InGaZnO₄ (amorphous, quench rate = 3 K/ps), Ga atom (bonded to 4 O at 1.80 to 1.90 Å) (the lower in coupling of 2 such), defect-free, quenched sample 1
functional: LAK on r2SCAN geometries
remark: such values missed their lab check; a learned potential made the glass
quadrupole coupling C_Q of ⁷¹Ga: 13.8 MHz